Computed values

Crystal	Space group	Method	Result
trigonal SnScKBr₆	P3̄1c	r2SCAN+rVV10	effective mass of conduction electrons within the a–b plane 21 mₑ
SrGdCuTe3	Cmcm	r2SCAN+rVV10	electron effective mass me* along the a direction 0.27 mₑ; electron mass parallel to the b-axis 1.0 mₑ; c-axis electron effective mass 2.2 mₑ
tetragonal U₂Na₂SiO₈F₂	I4₁/amd	DFT (r2SCAN)	effective mass of conduction electrons within the a–b plane 25 mₑ
monoclinic Bi₂AgLiS₄	P2/m	DFT (r2SCAN)	electron mass parallel to the b-axis 0.19 mₑ; c-axis electron effective mass 0.20 mₑ; effective electron mass along a* 1.6 mₑ